| Compound | Symmetry | System | Functional | Remark | Result | experiment |
|---|---|---|---|---|---|---|
| KCaCO3F | P-6m2 | -3.6% biaxial strain in the (0001) plane, other dimensions held | PBEsol | - | mean distance to the nearest neighbour 1.756 Å; shortest distance from O to its first shell of neighbours 1.287 Å; longest distance from O to its first shell of neighbours 1.287 Å | - |
| Sr2ZrVO6 | P4/mmm | - | PET-OMat-S (machine-learned potential) | without LO-TO splitting | highest zone-center phonon frequency 789 cm⁻¹ | - |
| Ba2SnTiO6 | P4/mmm | +3% uniaxial strain along [100], other dimensions held | PBE | doubtful | hole mass (harmonic mean over directions) 1.166 m_e | - |
| AlSb | - | on the lattice of GaSb | PET-OMat-S (machine-learned potential) | - | longitudinal speed of sound in a polycrystal 4.633 km/s; transverse speed of sound in a polycrystal 2.617 km/s; elastic Debye temperature 278.9 K | unstrained AlSb (F-43m): longitudinal speed of sound 4.85 km/s (298 K), transverse speed of sound 2.84 km/s, Debye temperature 292 K |